Pb5SnO8 in P-1 was studied in rev-vdW-DF2, where its mixing energy relative to Sn3O4 and Pb3O4 in the P21/c structure equals -92.39 meV atom⁻¹.